r2SCAN+U run on SmCrO4 [I4122] finished: magnetic moment at the chromium sites with 4f moments omitted = 0.79 μ_B
r²SCAN run on NdCd [Pm-3m] finished: magnetic moment at the neodymium sites with 4f moments omitted = 0.23 μ_B, magnetic moment at the cadmium sites with 4f moments omitted = 0.03 μ_B
r2SCAN+rVV10 run on holmium cobalt antimonide Ho₅CoSb₂ [Pnma] finished: magnetic moment at the cobalt sites with 4f moments omitted = 0.56 μ_B
r2SCAN+U+rVV10 run on cesium dysprosium manganese chloride CsDyMnCl₆ [P312] finished: magnetic moment at the manganese sites with 4f moments omitted = 4.51 μ_B
r²SCAN run on Sm-Ga compound SmGa [Cmcm] finished: magnetic moment at the samarium sites with 4f moments omitted = 0.10 μ_B
r2SCAN+U run on samarium molybdenum oxide Sm₂Mo₂O₇ [I4₁/a] finished: magnetic moment at the molybdenum sites with 4f moments omitted = 1.17 μ_B
r²SCAN run on Ra2NdPtO6 [Fm-3m] finished: magnetic moment at the platinum sites with 4f moments omitted = 0.34 μ_B, magnetic moment at the oxygen sites with 4f moments omitted = 0.09 μ_B
r2SCAN+rVV10 run on potassium samarium neptunium sulfide K₄Sm₃NpS₈ [R-3m] finished: magnetic moment at the neptunium sites with 4f moments omitted = 3.62 μ_B
r²SCAN run on barium thulium rhenium oxide Ba₂TmReO₆ [Fm-3m] finished: magnetic moment at the rhenium sites with 4f moments omitted = 0.92 μ_B, magnetic moment at the oxygen sites with 4f moments omitted = 0.04 μ_B
r²SCAN run on Tm6ReO12 [R-3] finished: magnetic moment at the rhenium sites with 4f moments omitted = 0.46 μ_B
r2SCAN+U+rVV10 run on cesium dysprosium vanadium bromide CsDyVBr₆ [P312] finished: magnetic moment at the vanadium sites with 4f moments omitted = 2.59 μ_B
r2SCAN+rVV10 run on cesium terbium plutonium sulfide Cs₃Tb₃PuS₈ [R-3m] finished: magnetic moment at the plutonium sites with 4f moments omitted = 4.00 μ_B
r²SCAN run on neodymium cobalt boride Nd₃Co₁₃B₂ [P6/mmm] finished: magnetic moment at the boron sites with 4f moments omitted = -0.08 μ_B
r²SCAN run on PrCm₅N₆ [C2/m] finished: magnetic moment at the praseodymium sites with 4f moments omitted = 0.07 μ_B
r²SCAN run on Cs2DyNp3O12 [R-3m] finished: magnetic moment at the neptunium sites with 4f moments omitted = 0.63 μ_B
r²SCAN run on erbium titanium silicide ErTiSi [P4/nmm] finished: magnetic moment at the erbium sites with 4f moments omitted = -0.13 μ_B, magnetic moment at the titanium sites with 4f moments omitted = 0.67 μ_B